First-principles data

gallium nitride (GaN) was studied in PET-OMat-S+D3(BJ) (machine-learned potential), where its κ_l,avg (300 K) equals 213.2 W/m·K, its basal-plane (⊥ c) lattice thermal conductivity at T = 300 K equals 215.8 W/m·K, its lattice contribution to the c-axis thermal conductivity at 300 K equals 207.9 W/m·K and its average lattice thermal conductivity of the isotopically pure crystal at 300 K equals 287.8 W/m·K. Measurements on GaN (P63mc) find a thermal conductivity of 210 W/(m K) (hexagonal), a thermal conductivity of 2 W/(cm K) (single crystal, 1e+18 carriers per cm³, in the basal plane, 298 K, n-type, laser flash) and a thermal conductivity of 2 W/(cm K) (single crystal, 1e+18 carriers per cm³, along c, 298 K, n-type, laser flash). hexagonal MgMoN2 (space group P63/mmc) (P = 8 GPa) was studied in PET-OMat-S (machine-learned potential), where its κ_l,avg (300 K) equals 65.08 W/m·K, its basal-plane (⊥ c) lattice thermal conductivity at T = 300 K equals 81.21 W/m·K, its lattice contribution to the c-axis thermal conductivity at 300 K equals 32.83 W/m·K and its average lattice thermal conductivity of the isotopically pure crystal at 300 K equals 82.38 W/m·K.